Simulation summary

ordered CoSi₀.₅Ge₁.₅ [Pn3̄m] by DFT-r2SCAN → heat of formation -0.10 eV atom⁻¹
Hf₂RuRh(110) slab [P4/mmm], 4.5-Å-thick slab by DFT-HSE06 → mean density of states in a window of roughly ±0.2 eV centred on EF 0.474 states/eV per atom